DFT-PBE predicts that K3Cl2Br (space group Immm, no. 71) has a mean atomic volume of 34 A^3/atom.
PET-MAD-S 1.6 (machine-learned potential) gives Al4Tl4P4Sb3As (space group P3m1, no. 156) a mean atomic volume of 27 A^3/atom.
DFT-PBEsol predicts that PdWSi (space group P-62m, no. 189) has a mean atomic volume of 14 A^3/atom.
DFT-r2SCAN predicts that WTaO4 (space group Cmmm, no. 65) has a mean atomic volume of 11 A^3/atom.
DFT (LDA) gives SnPbBa6O2 (space group P4/mmm, no. 123) a mean atomic volume of 31 A^3/atom.
DFT-PBEsol predicts that Ga4P2SbAs (space group I-4, no. 82) has a mean atomic volume of 23 A^3/atom.
DFT-PBEsol gives Bi4P4TeS5 (space group P2/m, no. 10) a mean atomic volume of 24 A^3/atom.
DFT (LDA) predicts that Ge3Si (space group R3m, no. 160) has a mean atomic volume of 22 A^3/atom.
DFT (LDA) predicts that AlGaIn3P4As (space group Cm, no. 8) has a mean atomic volume of 23 A^3/atom.
DFT-PBEsol gives FeThB4 (space group Cmmm, no. 65) a mean atomic volume of 10 A^3/atom.
PET-OMat-S (machine-learned potential) predicts that Al8NiCo3Fe4 (space group Pm-3m, no. 221) has a mean atomic volume of 12 A^3/atom.
MACE-MPA-0 (machine-learned potential) predicts that Sn2NbTiBa4O12 (space group I4/mmm, no. 139) has a mean atomic volume of 14 A^3/atom.